Simulation summary

compound & space group & system & method & calculated VBM–CBM gap [eV] \\
\hline
PbZnSe2 & P-6m2 & at 1.5 GPa & rev-vdW-DF2 & 0.00 \\
scandium aluminum nitride (ScAlN2) & C2/m, monoclinic & - & HSEsol & 1.54 \\
AuSi2N3 & Cmc21, orthorhombic & - & r2SCAN & 2.05 \\
Si4GeSn3 & Cmm2, orthorhombic & ε_biax = +0.8% in the (001) plane & r2SCAN & 0.00 \\